At the r²SCAN level, LaRuIn2 [Cmcm] shows an ε2^inter(3 eV) of 15 and an ε2^inter(5 eV) of 9.4.